Calculated properties

When ScAl (Pm-3m) is calculated with r²SCAN (remark: the magnetic order is undecided), the net magnetic moment is 0.0 μB/atom. We ran vdW-DF-cx on Pb3O2(OH)2 (R3c) and found that its net magnetic moment is 0.0 μB/atom. When CsNb3Sn5 (P6/mmm) is calculated with r²SCAN, the net magnetic moment is 0.0 μB/atom. When NiAlGe (F-43m) is calculated with PBEsol, the net magnetic moment is 0.0 μB/atom. We ran r²SCAN on Ba2O (P-3m1) and found that its net magnetic moment is 0.0 μB/atom. When TbAlSi2 (P-3m1) is calculated with r²SCAN (remark: 4f moments left out), the net magnetic moment is 0.0 μB/atom. We ran r²SCAN on Ta2NbAu2 (I4/mmm) and found that its net magnetic moment is 0.0 μB/atom. We ran r2SCAN+rVV10 on Ba2La3Pd9P7 (P-6) and found that its net magnetic moment is 0.0 μB/atom.